DFT results

A Vac<sub>O</sub>-Cl<sub>O</sub> pair in monoclinic zirconia [P2<sub>1</sub>/c] (charge -2, spin 1/2, on the O site with 4 Zr at a mean 2.21 Å and the O site with 3 Zr at a mean 2.09 Å, about C1 symmetry, nucleus: Zr with 7 O at 2.05 to 2.40 Å, 5.65 Å from the atom with the most spin) was studied in DD-PBE0 on HSE06 geometries, where its Voronoi spin population of the atom equals -0.015 electrons.
Within HSE, Vac<sub>Ge</sub> in zinc-blende SiGe [F-43m] (an ordered alloy, charge -1, spin 1/2, about Cs symmetry, nucleus: Ge with 4 Si at 2.40 to 2.46 Å, 2.46 Å from the atom with the most spin) (remark: a lower, rearranged state exists; the state is in doubt; the ground state is unsure) is found to have a Voronoi spin population of the atom of 0.055 electrons, a l = 0 projected spin population in the atom's PAW sphere of 0.006 electrons, a p-orbital spin population in the atom's PAW sphere of 0.024 electrons and a d-orbital spin population in the atom's PAW sphere of 0.003 electrons.
Within r²SCAN on HSE06 geometries, Cu<sub>i</sub> in alpha-quartz silica (charge 0, spin 1/2, about C2 symmetry, nucleus: Cu with 2 O at 2.15 to 2.16 Å and 1 Si at 2.33 Å, part of the defect and with the most spin) (remark: this charge is never the stable one) is found to have a Voronoi spin population of the atom of 0.354 electrons.
Within r²SCAN on HSE06 geometries, Cu<sub>i</sub> in m-hafnium oxide (charge +2, spin 1/2, about Ci symmetry, nucleus: Hf with 7 O at 2.04 to 2.23 Å and 1 Cu at 2.55 Å, 2.55 Å from the atom with the most spin, mean of 2 alike) is found to have a Voronoi spin population of the atom of -0.006 electrons.
F on O's site in rutile TiO2 [P42/mnm] (charge 0, spin 1/2, about Cs symmetry, nucleus: F with 3 Ti at 2.08 to 2.14 Å, part of the defect, 2.08 Å from the atom with the most spin) was studied in r²SCAN on HSE06 geometries, where its Voronoi spin population of the atom equals 0.013 electrons.
Within r²SCAN on HSE06 geometries, a Zn<sub>Si</sub>-Ge<sub>Si</sub> pair in silicon-I (charge +1, spin 3/2, about C3v symmetry, nucleus: Si with 4 Si at 2.36 Å, 5.92 Å from the atom with the most spin, mean of 3 alike) (remark: the ground state is unsure; probably depends on the cell's size; sensitive to the k-mesh) is found to have a Voronoi spin population of the atom of 0.033 electrons.
Within PBEsol on HSE06 geometries, Vac<sub>Si</sub> in hafnium silicate [I4<sub>1</sub>/amd] (charge -1, spin 1/2, about C1 symmetry, nucleus: Si with 4 O at 1.63 Å, 2.91 Å from the atom with the most spin) is found to have a Voronoi spin population of the atom of 0.000 electrons.
Within DD-PBE0 on HSE06 geometries, Ga on Sn's site in rutile SnO2 [P42/mnm] (charge +1, spin 1, about C2v symmetry, nucleus: Sn with 6 O at 2.05 to 2.09 Å, 3.57 Å from the atom with the most spin, mean of 4 alike) is found to have a Voronoi spin population of the atom of -0.001 electrons.